1. PdTeSe$_{4}$ (space group P2/m, #10): PBEsol bulk modulus B 50 GPa
2. GaSc$_{3}$N (space group Pm-3m, #221): PBEsol bulk modulus B 120 GPa